DFT results

The reaction GeH3SiH3(g) + H* → SiH3* + GeH4(g) (exchange with a surface group; the two bonds swap partners) at a surface Ge atom on hydrogen-terminated Ge(111) surface (1.25 nm² cell) was studied in r2SCAN+rVV10, where its Si-Ge distance at the transition state (a bond that the reaction forms) equals 2.86 Å, its Ge-H distance at the transition state (a bond that the reaction forms) equals 1.92 Å, its Si-Ge distance at the transition state (a bond that the reaction breaks) equals 2.75 Å, its Ge-H distance at the transition state (a bond that the reaction breaks) equals 2.20 Å and its lower bound on the transition state's imaginary frequency equals 970 cm-1.